Formula & Method & Remark & Energy of In in the substitutional position above its ground-state configuration there [eV] & ΔE(In_Rh–V_Rh) vs. the lowest-energy In configuration there [eV] \\
\hline
In diffusion in bulk Rh & r2SCAN & this method missed its lab check & 0.00 & 1.55 \\